Q: What does an optimally tuned hybrid (PBE-based) give for K2ZrO2(O2) (Cmcm)?
A: The tuned short-range exact-exchange mixing parameter is 25.8 % and the Wannier spread Ω of the orbital used for tuning is 1.22 Å².

Q: What does DFT (r2SCAN) give for a (111)-oriented gamma''-NbNi3 surface (I4/mmm) (spin-restricted)?
A: The vacuum work function is 4.40 eV.

Task: estimate the DFT (r2SCAN) result for a (11-21)-oriented β-niobium subnitride surface (P-31m).
Answer: vacuum work function 4.08 eV

Task: estimate the DFT (r2SCAN) result for TbCrSi (Pnma).
Answer: enthalpy of formation -0.57 eV atom⁻¹

Q: What does DFT (r2SCAN) give for Ru3Sn4Sb3 (Im-3m)?
A: The bulk modulus is 126 GPa.

Q: What does r²SCAN+rVV10 give for V2O5·3H2O (P1)?
A: The theoretical energy band gap is 1.72 eV.

Q: What does DFT (r2SCAN) give for cesium hexaiodotellurate(IV) (Fm-3m)?
A: The mass density is 4.55 g cm⁻³, the energy relative to the most stable decomposition products is -73 meV/atom and the E_coh is 2.19 eV atom⁻¹.
Measurements on it find a density of 4.7 g/cm³ (cubic).

Task: estimate the DFT (r2SCAN) result for Cu24Al7Sb (Imm2).
Answer: enthalpy of formation -0.16 eV atom⁻¹

Q: What does DFT (r2SCAN) give for Mg3ZnN (Pm-3m)?
A: The mass density is 3.30 g cm⁻³, the energy relative to the most stable decomposition products is 132 meV/atom, the E_coh is 2.66 eV atom⁻¹ and the Fermi-level density of states is 0.32 per eV per atom.

Task: estimate the DFT (r2SCAN) result for Ti3Os5Ge2 (R-3m).
Answer: bulk modulus 274 GPa

Task: estimate the hybrid DFT (HSE06) result for Cs3K(SO4)Te (P21/m).
Answer: theoretical direct band gap 3.35 eV, mass density 3.84 g cm⁻³ and energy relative to the most stable decomposition products 15 meV/atom

Task: estimate the optB86b-vdW result for Cs2LiAlAs2 (P-4m2).
Answer: net magnetic moment μ 0.00 μB per atom

Task: estimate the DFT (r2SCAN) result for HfGe24Si11O72 (P222).
Answer: mass density 3.42 g cm⁻³, energy relative to the most stable decomposition products 91 meV/atom and E_coh 5.44 eV atom⁻¹

Q: What does DFT (r2SCAN) give for the (221) surface of WRe3Fe4P4 (Pmc21) (no spin)?
A: The surface energy σ is 2.47 J m-2.

Q: What does r²SCAN+rVV10 give for Cs12O3Te2 (R-3m)?
A: The enthalpy of formation is -1.10 eV atom⁻¹.

Q: What does DFT (r2SCAN) give for KNaBa2B12Se2 (C2221)?
A: The ⟨γ⟩_Wulff is 0.73 J m-2, the surface area fraction of the dominant form on the equilibrium crystal shape is 66 % and the ECS flatness is 3.44.

Q: What does r²SCAN+rVV10 give for Co2Th3N5 (Immm)?
A: The V/N is 13.4 A^3/atom.

Q: What does r²SCAN+rVV10 give for Ti3Al2N2 (R-3m)?
A: The V/N is 12.4 A^3/atom.

Task: estimate the DFT (r2SCAN) result for Ti12In5C8 (P-6m2).
Answer: V/N 13.8 A^3/atom

Q: What does DFT (r2SCAN) give for a (01-1)-oriented Nb2MoO8 surface (P1) (remark: perhaps lowered by a distortion)?
A: The surface energy σ is 0.82 J m-2.

Task: estimate the DFT (r2SCAN) result for Ba2CeCdO5 (Ima2).
Answer: mass density 6.07 g cm⁻³, energy relative to the most stable decomposition products 35 meV/atom and E_coh 5.37 eV atom⁻¹

Q: What does DFT (r2SCAN) give for a (132)-oriented Co2NiPt3 surface (Cmmm)?
A: The surface energy σ is 1.79 J m-2.

Q: What does DFT (r2SCAN) give for RbPd2As2 (C2/m)?
A: The enthalpy of formation is -0.54 eV atom⁻¹.

Task: estimate the hybrid DFT (HSE06) result for Hf2NbO2N3 (Cmcm).
Answer: V/N 13.4 A^3/atom